{"formula": "ZnSiN2", "sg": "P3m1", "case": "(11-20) surface, 7.6 Å film", "xc": "HSE06@PBE", "calculated Eg^dir [eV]": 2.524}